Crystal; Space group; Case; Method; Remark; Result
In3Ga2As4Sb; R3m; (11-20) surface, 6.4 Å film; PBEsol; -; surface energy 0.52 J/m²
monoclinic Pt5Cu7; C2/m, no. 12; -; PET-OMat-S (machine-learned potential); -; lowest optical phonon at the zone centre (negative if imaginary) 70.26 cm⁻¹
(100)-oriented tetragonal Ca2Pd2Bi surface; P4/mbm, no. 127; film thickness 7.8 Å; HSE06; doubtful: it includes the strain energy of another functional's geometry; surface energy 0.76 J/m²
cubic ZrTi3Ni4Ge4; P-43m, no. 215; -; HSE06; -; "shear modulus (Hill average) 93.07 GPa; Young's modulus (Hill average) 233.9 GPa; energy of mixing from TiNiGe and ZrNiGe in the F-43m structure 17.66 meV/atom; Poisson's ratio (Hill average) 0.256; longitudinal speed of sound in a polycrystal 6.404 km/s; transverse speed of sound in a polycrystal 3.666 km/s"
PtSSe; P3m1; -; r2SCAN+rVV10; -; density of states within about 0.4 eV of the Fermi level 0.081 states/eV per atom
orthorhombic In3Ga5P5As3; Pmm2, no. 25; neutral phosphorus vacancy (site 1 of 5), 32-atom supercell, referenced to the pure elements; MACE-MPA-0 (machine-learned potential); -; formation energy 2.23 eV
rhombohedral Ta3V3FeIr; R3, no. 146; -; BEEF-vdW; -; volume 15.1 Å³ per atom
Al4PAs2Sb; I-42m; (100) surface, 8.6 Å film; HSE06; -; ionization energy 5.16 eV
orthorhombic BaCu2S2; Pnma, no. 62; neutral barium vacancy, 40-atom supercell, referenced to the pure elements; PET-OMAD-S (machine-learned potential); -; formation energy 4.04 eV
ZrPd2Cu; I4/mmm; -; r2SCAN; -; "lattice constant a 3.978 Å; lattice constant c 7.834 Å; density 9.849 g/cm³; mean distance to the nearest neighbour 2.791 Å; shortest distance between two atoms 2.791 Å"
(11-20)-oriented trigonal BaIrSbO6 surface; P312, no. 149; film thickness 8.0 Å; BLYP; -; ionization energy 4.98 eV
orthorhombic InGaPAs; P2221, no. 17; -; PBEsol; -; elastic Debye temperature 309.6 K